{"compound": "amorphous InGaZnO4 generated with a cooling rate of 270 K/ps", "system": "O atom (neighbours Ga at 1.86 Å (which has 4 O), In at 2.14 Å (4 O), In at 2.14 Å (5 O); 2.61 Å from the defect) at an O vacancy (charge +1; the missing O was bonded to 2 In, 1 Ga and 1 Zn; nearest metals Ga at 1.9 Å, Zn at 2.0 Å, In at 2.2 Å, In at 2.3 Å and Ga at 3.7 Å)", "method": "r2SCAN", "remark": "a learned potential made the glass; it may ionize in a larger cell; this form is never the stable one in HSE06", "s-orbital spin population in the atom's PAW sphere [electrons]": 0.013, "on-site p spin magnetisation within the PAW radius [electrons]": 0.019}
{"compound": "W(CO)6/Si(100)-(2×1) with NH2 and H on opposite ends of each dimer and every NH2 on the same side of the row", "system": "molecular adsorption, coverage 0.85 nm⁻²", "method": "r²SCAN+rVV10", "remark": "not checked against measurements", "Ead (negative values indicate attraction to the surface) [eV]": -0.45}
{"compound": "ligand exchange between [VO2F(OH)]⁻ and HF yielding [VO2F2]⁻ and H2O in aqueous solution", "method": "r²SCAN-D4/SMD//B3LYP-D4 with 12 explicit outer waters", "remark": "not checked against measurements, and ωB97M-V/SMD's mean absolute error on binding constants is 1.8 log units", "log K value for the reaction at 25 °C": -0.7}
{"compound": "dissociative electron capture by gaseous PH(OH) to form the PH⁻ anion and neutral OH", "method": "B2GP-PLYP-D3(BJ)//ωB97X-D3(BJ)", "remark": "not checked against measurements", "thermodynamic threshold (T = 0 K) [eV]": 2.84}
{"compound": "dissociative electron capture by gaseous RuH2(CO)2 to form the RuH2(CO)⁻ anion and neutral CO", "method": "B2GP-PLYP-D3(BJ)//ωB97X-D3(BJ)", "remark": "not checked against measurements", "thermodynamic threshold (T = 0 K) [eV]": 0.71}
{"compound": "heavily hydrogen-doped SnO2 (P42/mnm) with 1.04% oxygen-site substitution (5.7×10²⁰ cm⁻³)", "system": "without spin-orbit coupling, periodic arrangement of neutral dopant atoms, undoped bulk r2SCAN cell dimensions", "method": "TASK on r²SCAN geometries", "remark": "not checked against measurements", "Fermi level relative to the conduction band minimum in the rigid-band model of the undoped host with the same number of electrons [eV]": 0.827, "density of states at EF with the host bands unperturbed and EF shifted to give the same electron concentration [per eV per cm³]": 1.2e+21}
{"compound": "NiCl2(10-14) with one added NiCl2 unit", "system": "reaction Ni(CO)2* + 2 Cl* → NiCl2(CO)2(g) at the added Ni atom (originally bonded to 4 Cl), 1.44 nm² cell", "method": "r²SCAN+rVV10", "remark": "not checked against measurements", "desorption energy of the volatile etch product [eV]": 1.43}
{"compound": "amorphous In-Zn mixed oxide with a molar In-to-Zn ratio of 1:3", "system": "O atom (of a hydroxyl; neighbours Zn at 2.02 Å (which has 4 O), In at 2.23 Å (6 O), In at 2.50 Å (6 O); H at 0.993 Å; 0.99 Å from the defect) at interstitial H (charge +1; as a hydroxyl; nearest metals Zn at 2.1 Å, Zn at 2.4 Å, In at 2.6 Å, In at 2.7 Å and Zn at 2.7 Å), broadened by 1 eV, energy scale aligned to the experimental peak of ZnO", "method": "r²SCAN with a full core hole", "remark": "not checked against measurements; a learned potential made the glass; includes a lasting rearrangement of the glass", "oxygen K-edge photoabsorption cross section at peak 1 of 4 [Mb]": 0.78, "O K-edge XAS intensity at the top of peak 2 of 4 (as a cross section) [Mb]": 0.99, "O K-edge NEXAFS cross section at the 3rd of 4 maxima [Mb]": 1.09, "O K-edge XAS intensity at the top of peak 4 of 4 (as a cross section) [Mb]": 0.53}
{"compound": "SrGaSn", "space_group": "P63/mmc", "system": "r2SCAN structure", "method": "r2SCAN", "ballistic conductance per unit area across the (0001) plane [×10¹⁵ S/m²]": 0.139, "ballistic conductance per unit area across the (10-10) plane [×10¹⁵ S/m²]": 0.0878, "ballistic conductance per unit area across the (11-20) plane [×10¹⁵ S/m²]": 0.0875, "ballistic conductance per unit area across the (10-11) plane [×10¹⁵ S/m²]": 0.0922}
{"compound": "one Ir atom on a free-standing GaS monolayer missing one S atom from its upper face", "method": "HSE06+rVV10 on r²SCAN+rVV10 geometries", "remark": "the same calculation in r2SCAN+rVV10 missed its lab check", "binding energy at the most stable site, relative to the free atom (positive = bound) [eV]": 7.66, "most favorable site energy, adatom on the perfect sheet as reference [eV]": -4.50}
{"compound": "amorphous SiO2 with 4.1 OH per nm²", "system": "reaction [C2H3O2]* + Ti(NMe2)4 → NMe2* + [C2H3O2]Ti(NMe2)3 (Ti(NMe2)4 = tetrakis(dimethylamido)titanium) at a full inhibitor layer of acetic acid (bound by AcOH + OH* → C2H3O2* + H2O; 3.4 per nm²), 1.45 nm² cell, gas at 10 Pa", "method": "transition-state theory on ωB97M-V//r²SCAN+rVV10", "remark": "not checked against measurements; from a constrained structure, not a true saddle; one patch of a glass that a learned potential made; the slab has a lower form; with estimated vibrations", "activation energy for reaction out of the adsorbed state from the Arrhenius equation at 250 °C [eV]": 0.68, "log10 of the surface reaction rate constant relative to the adsorbed state, k in s⁻¹, T = 250 °C": 1.8, "log10 of the reverse rate constant in s⁻¹ at 250 °C": 10.9, "log10 of the reaction probability per surface collision at 250 °C": -10.2}
{"compound": "4-atom molybdenum cluster supported on fluorinated α-Al2O3(0001) at a bridging fluorine coverage of 15.3 nm⁻²", "system": "not reacted with the substrate", "method": "r²SCAN+rVV10", "remark": "this method missed its lab check; the flat form isn't level", "energy of the heaped or upright form less the flat-lying form [eV]": -0.03}
{"compound": "Ge", "system": "substitutional yttrium impurity, ground-state configuration in each charge state", "method": "HSE06", "shift of the defect formation energy on -1.5% hydrostatic volume change, q = -1, Fermi level pinned at the valence band maximum [meV]": 72, "shift of the defect formation energy on +1.5% hydrostatic volume change, q = -1, Fermi level pinned at the valence band maximum [meV]": -76, "formation energy shift for q = -1 at EF = EV under -2% in-plane biaxial strain on (001), energetically preferred orientation [meV]": -20, "formation energy shift for q = -1 at EF = EV under +2% in-plane biaxial strain on (001), energetically preferred orientation [meV]": -353, "change in defect formation energy at -1% strain under uniaxial stress along [110] for charge state -1, most favorable orientation, Fermi level at the VBM [meV]": -70, "change in defect formation energy at +1% strain under uniaxial stress along [110] for charge state -1, most favorable orientation, Fermi level at the VBM [meV]": -108}
{"compound": "amorphous indium gallium zinc oxide with an atomic ratio of In:Ga:Zn = 4:2:3", "system": "O atom (of those within 4 Å) whose 1s level changes most at an O vacancy holding two H (charge 0)", "method": "r2SCAN", "remark": "such values missed their lab check; a learned potential made the glass", "¹⁷O C_Q magnitude (mean of 5 sites) [MHz]": 3.27, "smallest absolute ¹⁷O NQCC (C_Q) of 5 oxygen sites [MHz]": 1.60, "greatest magnitude of C_Q = e²qQ/h for ¹⁷O among 5 sites [MHz]": 5.49, "1σ variation over 5 sites in the unsigned ¹⁷O NMR quadrupolar coupling C_Q [MHz]": 1.79}
{"compound": "hydroxylated monoclinic HfO2(-111), with 2.3 terminal OH and 2.3 bridging OH per nm²", "system": "B atom (bonded to 3 F, and to O of the surface) of intact adsorbed BF3, coverage 0.76 per nm²", "method": "HSE06 ΔSCF on r²SCAN+rVV10 geometries", "remark": "not checked against measurements", "B 1s binding energy shift relative to B bonded to 3 F in gas-phase BF3 [eV]": -3.42}
{"compound": "Ru", "space_group": "P6_3/mmc", "system": "fully relaxed (0001)[1-100] shear deformation", "method": "r2SCAN", "relative change in shear-plane spacing at 1.4% shear strain [%]": 0.0, "relative change in shear-plane spacing at 3.5% shear strain [%]": 0.1, "relative change in shear-plane spacing at 7% shear strain [%]": 0.4, "relative change in shear-plane spacing at 10.5% shear strain [%]": 0.8, "relative change in shear-plane spacing at 12.2% shear strain [%]": 1.1, "relative change in shear-plane spacing at 14% shear strain [%]": 1.4}
{"compound": "Al(N(CH3)2)3F → Al(N(CH3)2)3 + F (all species adsorbed, RuAl(100), Al termination)", "method": "harmonic transition-state theory on RPBE//rev-vdW-DF2", "log10 k_fwd (s⁻¹) at 200 °C": 10.2, "log10 k_fwd (s⁻¹) at 300 °C": 10.8, "log10 k_fwd (s⁻¹) at 400 °C": 11.2, "log10(k_rev/s⁻¹) at 300 °C, per site at unit coverages": 8.3}
{"compound": "bare Mo(110)", "system": "reaction HfCp2Cl2 → C10H9Cl2Hf* + H* (by C-H scission; HfCp2Cl2 = dichlorobis(cyclopentadienyl)hafnium), 1.12 nm² cell, gas at 10 Pa", "method": "transition-state theory on optB88-vdW//r²SCAN+rVV10", "remark": "r2SCAN+rVV10 missed its lab check on sticking probabilities; from a constrained structure, not a true saddle; with estimated vibrations", "log10 of the reverse rate constant in s⁻¹ at 250 °C": -5.5, "log10 of the reaction probability per surface collision at 250 °C": 0.0}
{"compound": "zirconium boride ZrB2", "space_group": "P6/mmm", "system": "slip by 1/3[11-20] on the (0001) plane, interlayer distance across the slip plane: 1.78 Å", "method": "PBEsol on r²SCAN geometries", "remark": "not checked against measurements", "γus (normal relaxation only) [mJ/m²]": 3585}
{"compound": "hydroxyl-terminated bixbyite In2O3(111) (3.4 bridging OH nm⁻²) with an additional 1.1 HCl nm⁻² adsorbed", "system": "1.78 nm^2 surface supercell", "method": "r²SCAN+rVV10", "remark": "a rebuilt layer, which a real surface needn't reach", "q_O from Bader analysis before modification, averaged over surface O that will bond to 1 added H [e]": -1.25, "mean net atomic charge (Bader) after modification, surface O with 1 added H neighbours [e]": -1.24, "starting mean length of the surviving O–In back bonds at surface O to which 1 added H will be bonded [Å]": 2.141, "⟨d(O–In)⟩ of the intact back bonds after modification for surface O bonded to 1 of the added H atoms [Å]": 2.333}
{"compound": "C dopant at the fcc-Cu Σ19[1-10](331) STGB", "system": "ground-state interstitial site, Γ = 1/1.11 atoms/nm²", "method": "r2SCAN", "remark": "this method missed its lab check", "segregation energy from interstitial solution in bulk copper (negative when the solute is bound) [eV]": -0.95}
{"compound": "clean Y2O3(111) (bixbyite, space group Ia-3)", "system": "Cl atom (in ClMoO2; bonded to Mo, and to Y of the surface) of reacted MoO2Cl2 (split into ClMoO2 (on O and Y) and Cl (on Y)), coverage = 0.52/nm2", "method": "r²SCAN ΔSCF on r²SCAN+rVV10 geometries", "remark": "its lab check passed, but had no case like this; other products may be lower", "Cl 2p3/2 core-level binding energy (CLBE, from the surface's pre-adsorption vacuum level, aligned to one measured peak) [eV]": 203.34}
{"compound": "gaseous SnH2Br", "system": "name: bromodihydridotin", "method": "ωB97X-D3(BJ)", "harmonic vibrational wavenumber (mode 1 of 6, in increasing order) [1/cm]": 269, "harmonic vibrational wavenumber (mode 2 of 6, in increasing order) [1/cm]": 477, "harmonic vibrational wavenumber (mode 3 of 6, in increasing order) [1/cm]": 562, "harmonic vibrational wavenumber (mode 4 of 6, in increasing order) [1/cm]": 701, "harmonic vibrational wavenumber (mode 5 of 6, in increasing order) [1/cm]": 1887, "harmonic vibrational wavenumber (mode 6 of 6, in increasing order) [1/cm]": 1922}
{"compound": "gas-phase dissociative electron attachment e⁻ + SiF4(NMe3) → SiF3(NMe3) + F⁻", "method": "PBE0-D3(BJ)//ωB97X-D3(BJ)", "remark": "not checked against measurements", "thermodynamic threshold (T = 0 K) [eV]": 3.26}